Task: estimate the r²SCAN+rVV10 result for Ag3Hg3Sn2 (Pmm2, no. 25).
Answer: mean density of states in a window of roughly ±0.2 eV centred on EF 0.307 states/eV per atom